DFT results

A surface Hf atom (bonded to 6 O, and to S of the adsorbate; 1.1 Å below the adsorbate-free surface's top heavy atom) beside intact adsorbed EtSH on OH-terminated m-HfO2(001) (7.6 bridging OH nm⁻²) (surface coverage 0.95 nm⁻²) was studied in r2SCAN ΔSCF on r2SCAN+rVV10 geometries (remark: its lab check passed, but had no case like this; its calibration, in a metal, may not carry over; less sure for a transition metal in a compound), where its Hf 4f7/2 core-level binding energy (CLBE, from the surface's pre-adsorption vacuum level, aligned to one measured peak) equals 21.34 eV.